compound  space group  method  film's extinction coefficient k at 365 nm  film's refractive index n at 365 nm
CrSi2-type niobium digermanide  -  r2SCAN, with independent particles  3.06  3.34
AlWSi  P3112  r2SCAN, with independent particles  1.80  3.89
Nb3ZrO6  P6322  r2SCAN, with independent particles  1.95  3.07
CuAgGeSe3  Cc  r2SCAN with the gap of HSE06, with independent particles  1.21  2.90
TaSe5  Cmcm  r2SCAN+rVV10, with independent particles  1.15  2.78
CuPtOs3  P-3m1  r2SCAN, with independent particles  3.94  3.16
FeBe4Si  F-43m  r2SCAN with the gap of HSE06, with independent particles  2.22  4.52
ZnCd2Hg3P12  C2221  r2SCAN+rVV10 with the gap of HSE06, with independent particles  2.20  3.89
In2LiGeSb  R3m  r2SCAN+rVV10, with independent particles  3.04  3.86
Re2TaB  I-4  r2SCAN, with independent particles  2.89  3.34
Os2RuZr6  I4/mcm  r2SCAN, with independent particles  2.94  2.95
BiIr2SbSe2  P21  r2SCAN with the gap of HSE06, with independent particles  2.58  3.91
BiTm2O2  I4/mmm  r2SCAN, with independent particles  0.69  2.84
W3Ta2Si10  C2/m  r2SCAN, with independent particles  2.34  4.14
HfNi2Zn  Fm-3m  r2SCAN, with independent particles  2.19  2.99
Pt6TaHf2  Cmcm  r2SCAN, with independent particles  2.43  4.04
gadolinium copper oxide (Gd2CuO4)  I4/mmm  r2SCAN+U with the gap of HSE06, with independent particles  0.35  2.73
calcium metatantalate (CaTa2O6)  Pnma  r2SCAN with the gap of HSE06, with independent particles  0.00  2.22
Zn2IrOs3Ta2  P-4m2  r2SCAN, with independent particles  3.57  4.52
zinc-blende manganese(II) telluride  -  r2SCAN+rVV10 with the gap of HSE06, with independent particles  0.66  3.71
TiWSi4  P4/mmm  r2SCAN, with independent particles  2.35  3.65
PtBiO  P4/nmm  r2SCAN, with independent particles  2.67  2.53
AlIn3LiGeSb3  P1  r2SCAN with the gap of HSE06, with independent particles  2.31  3.99
Mo6W  R-3m  r2SCAN+D4, with independent particles  3.34  3.30
Hf3InC  Pm-3m  r2SCAN, with independent particles  3.61  2.80
Ni3O4  Cmmm  r2SCAN+U with the gap of HSE06, with independent particles  0.91  3.24
BaScO3  Pm-3m  r2SCAN, with independent particles  0.01  1.71
Pd3CuO4  Pmna  r2SCAN+U with the gap of HSE06, with independent particles  1.00  3.67
SnBi2S4  Pnma  r2SCAN with the gap of HSE06, with independent particles  2.16  4.17
Pb2Er3Dy3B2  R-3m  r2SCAN, with independent particles  3.16  3.40
AgLi2Sb  F-43m  r2SCAN+rVV10 with the gap of HSE06, with independent particles  2.27  4.18
Al5Cu2Mn4CrSi6  R-3m  r2SCAN, with independent particles  2.66  3.10